Simulation summary

## As4Mg3P2Sr3 (P-62m)
PET-OMAD-S (machine-learned potential) results
remark: doubtful: the cell is unstable against strain in DFT
elastic constant C11: 89.04 GPa
elastic constant C12: 32.78 GPa
elastic constant C13: 30.18 GPa
elastic constant C33: 100.4 GPa
elastic constant C44: -48.28 GPa